First-principles data

crystal  symmetry  system  method  remark  result  experiment
B3N2P  Amm2, orthorhombic  -  MACE-MPA-0+D3(BJ) (machine-learned potential)  -  average volume per atom 10.9 A^3/atom  -
FeSi-type RuSi  P213, cubic  -  PBEsol  -  D_calc 8.314 g cm⁻³; mean nearest-neighbour (NN) spacing 2.380 Å; unit-cell edge length a 4.690 Å; ⟨d⟩ from the Ru site to its 4 NNs 2.404 Å  density = 8.3 g/cm³ (cubic, T^4), a = 4.7 Å (cubic, T^4)
ordered Cs0.5Rb0.5Cl0.75Br0.25  P4mm, tetragonal  +1.6% biaxial strain in the (100) plane  PBE+D4  -  computed Eg^dir 4.556 eV  -
O5WZr  Pmn21, orthorhombic  +1.2% biaxial strain in the (010) plane  PET-OMAD-S (machine-learned potential)  -  strain energy 4.283 meV per atom; half-trace of the in-plane stress tensor (compression negative) 3.893 GPa  -
calcite-type BFeO3  -  -  LDA  not the ground state  electronic DOS in a window of about ±0.2 eV centered on the Fermi energy 0.381 states/eV per atom; spin polarisation in the vicinity of the Fermi level -24.95 %; largest on-site spin moment 4.175 μB  ordered moment = 4.7 μB (for Fe, 77 K)
ordered Sc0.6In0.4N  I4/mmm, tetragonal  -  PBEsol  -  unit-cell edge length a 3.209 Å; lattice parameter c 22.90 Å; D_calc 6.120 g cm⁻³; mean nearest-neighbour (NN) spacing 2.238 Å  -
O2SnZn  -  two-dimensional (2D) nanosheet  PBE  doubtful  electron affinity (EA) 5.34 eV  -
BSb  -  two-dimensional (2D) nanosheet  RPBE  -  valence band maximum below the vacuum level 4.44 eV  -